Computed values

According to r2SCAN with a full core hole, an O atom (neighbours Ga at 1.83 Å (which has 4 O), Ga at 1.84 Å (4 O), Zn at 1.99 Å (4 O)) in amorphous InGaZnO4 of low density (4.75 g/cm³) (defect-free, quenched sample 1, 1 eV broadening, energy scale calibrated to ZnO's measured peak) (remark: such values missed their lab check; a learned potential made the glass) has a X-ray absorption onset E_onset at the O K edge (0.25 Mb criterion) of 532.58 eV, a centre of gravity of the oxygen K-edge X-ray absorption spectrum over 528–548 eV of 538.74 eV, an O K-edge XANES peak energy (peak 1 of 2) of 534.8 eV and an E_peak (O K-edge XAS, 2nd of 2 peaks) of 544.9 eV.